Task: estimate the DFT (r2SCAN) result for CoIr<sub>2</sub>Te<sub>6</sub> (space group C2/m).
Answer: Co 3d PDOS at E<sub>F</sub> (states/eV/Co atom) 0.38, Ir 5d PDOS at E<sub>F</sub> (states/eV/Ir atom) 0.26, Te 5s PDOS at E<sub>F</sub> (states/eV/Te atom) 0.024 and Te 5p PDOS at E<sub>F</sub> (states/eV/Te atom) 0.20